DFT results

Within rev-vdW-DF2//r²SCAN+rVV10, the reaction In* + 3 F* + 2 PEt3(g) → In vacancy + InF3(PEt3)2(g) at a top In atom (originally bonded to 3 O and 3 F) on fluorine-terminated bixbyite-type In2O3(111) with a F surface density of 3.4 nm⁻² (1.78 nm² supercell) (remark: not checked against measurements) is found to have an overall reaction energy per removed atom of 2.75 eV.
The reaction La* + 3 Cl* + 3 H(Me2amd)(g) → La vacancy + La(Me2amd)3(g) + 3 HCl(g) (Me2amd = N,N'-dimethylacetamidinate) at a top La atom (originally bonded to 8 Cl) on (10-10) LaCl3 (1.96 nm² supercell) was studied in rev-vdW-DF2//r²SCAN+rVV10 (remark: r2SCAN+rVV10 missed its lab check on which materials etch), where its overall reaction energy per removed atom equals 6.00 eV.
Within ωB97M-V//r²SCAN+rVV10, the reaction Zr* + 4 F* + Ga(NMe2)3(g) → Zr vacancy + ZrF3(NMe2)(g) + GaF(NMe2)2(g) at a top Zr atom (originally bonded to 6 F; already out on the surface, 6.4 Å from its lattice site) on fluorinated monoclinic ZrO2(-111), with 18.0 F per nm² (in a rebuilt form of the surface, 1.33 nm² cell) (remark: r2SCAN+rVV10 missed its lab check on which materials etch; the surface has many rebuilt forms, and lower ones may exist; the surface is metastable, as it has a lower form) is found to have an overall reaction energy per removed atom of 2.98 eV.
Within r²SCAN+rVV10, the reaction Sc* + 3 F* + 2 Htfac(g) → Sc vacancy + ScF(tfac)2(g) + 2 HF(g) (tfac = trifluoroacetylacetonate) at a top Sc atom (originally bonded to 5 F) on ScF3(100) at its fivefold site (1.62 nm² cell) (remark: this method missed its lab check on which materials etch; includes a rearrangement of the surface; the vacancy's form may be peculiar to r2SCAN+rVV10) is found to have an overall reaction energy per removed atom of 4.21 eV.
The reaction Al* + 3 F* + 3 CH3SH(g) → Al vacancy + Al(SCH3)3(g) + 3 HF(g) at a top Al atom (originally bonded to 3 F and 3 O) on fluorinated α-Al2O3(0001) with 10.2×10¹⁴ F/cm² (rebuilt surface, 1.37 nm² simulation cell) was studied in RPBE//r²SCAN+rVV10 (remark: r2SCAN+rVV10 missed its lab check on which materials etch; the surface has many rebuilt forms, and lower ones may exist), where its overall reaction energy per removed atom equals 5.00 eV.
The etch reaction FeF3(s) + 3 CH4(g) → Fe(CH3)3(g) + 3 HF(g) of FeF3 (bulk) (R-3c) was studied in RPBE//r²SCAN+rVV10 (remark: only r2SCAN+rVV10 has a lab check's verdict), where its overall reaction energy per removed atom equals 5.45 eV.
Within HSE06-D3(BJ)//r²SCAN+rVV10, the reaction Hf* + 4 F* + 2 HCl(g) → Hf vacancy + HfF2Cl2(g) + 2 HF(g) at a top Hf atom (originally bonded to 6 F) on (-111) HfF4 (1.78 nm² supercell) (remark: r2SCAN+rVV10 missed its lab check on which materials etch) is found to have an overall reaction energy per removed atom of 3.04 eV.
The reaction La* + 3 F* + 3 CF3COOH(g) → La vacancy + La(CF3COO)3(g) + 3 HF(g) at a top La atom (originally bonded to 9 F) on LaF3(0001) (1.33 nm² cell) was studied in rev-vdW-DF2//r²SCAN+rVV10 (remark: r2SCAN+rVV10 missed its lab check on which materials etch), where its overall reaction energy per removed atom equals 5.12 eV.
Within RPBE//r²SCAN+rVV10, the etch reaction MgF2(s) + 2 C2H6(g) → Mg(C2H5)2(g) + 2 HF(g) of MgF2 (bulk) (P42/mnm) (remark: only r2SCAN+rVV10 has a lab check's verdict) is found to have an overall reaction energy per removed atom of 7.42 eV.
Within r²SCAN+rVV10, the reaction Sn* + 4 F* + 4 SiBr4(g) → Sn vacancy + SnBr4(g) + 4 SiFBr3(g) at a top Sn atom (originally bonded to 6 F) on (001) SnF4 (1.65 nm² supercell) (remark: this method missed its lab check on which materials etch) is found to have an overall reaction energy per removed atom of 0.21 eV.
The reaction Ga* + 3 F* + 2 Zn(C2H5)2(g) → GaF(C2H5)2(g) + 2 ZnF(C2H5)(g) at the added Ga atom (originally bonded to 6 F) on GaF3(01-12) with an extra GaF3 formula unit (2.01 nm² supercell) was studied in ωB97M-V//r²SCAN+rVV10 (remark: r2SCAN+rVV10 missed its lab check on which materials etch), where its overall reaction energy per removed atom equals 1.91 eV.
Within r²SCAN+rVV10, the reaction Al* + 3 F* + 2 PMe3(g) → Al vacancy + AlF3(PMe3)2(g) at a top Al atom (originally bonded to 6 F) on α-AlF3(01-12) at the hexacoordinated surface site (1.92 nm² supercell) (remark: not checked against measurements) is found to have an overall reaction energy per removed atom of 3.43 eV.
Within r²SCAN+rVV10, the reaction Mn* + 2 Cl* + NMe3(g) → Mn vacancy + MnCl2(NMe3)(g) at a top Mn atom (originally bonded to 5 Cl) on MnCl2(10-14) (1.58 nm² cell) (remark: not checked against measurements) is found to have an overall reaction energy per removed atom of 1.60 eV.
Within HSE06-D3(BJ)//r²SCAN+rVV10, the reaction Zr* + 4 F* + 2 NH3(g) → Zr vacancy + ZrF4(NH3)2(g) at a top Zr atom (originally bonded to 6 F) on non-crystalline ZrF4 (1.39 nm² supercell) (remark: not checked against measurements; one site of one small amorphous model) is found to have an overall reaction energy per removed atom of 0.94 eV.
Within ωB97M-V//r²SCAN+rVV10, the etch reaction CuCl(s) + HCOOH(g) → Cu(HCOO)(g) + HCl(g) of bulk CuCl (F-43m) (remark: only r2SCAN+rVV10 has a lab check's verdict) is found to have an overall reaction energy per removed atom of 3.00 eV.
The reaction Pb* + 2 F* + HCOOH(g) → Pb vacancy + PbF(HCOO)(g) + HF(g) at a top Pb atom (originally bonded to 7 F) on (111)-oriented β-PbF2 surface (1.35 nm² supercell) was studied in r²SCAN+rVV10 (remark: this method missed its lab check on which materials etch; may include a rearrangement of the surface; the vacancy's form may be peculiar to r2SCAN+rVV10), where its overall reaction energy per removed atom equals 2.55 eV.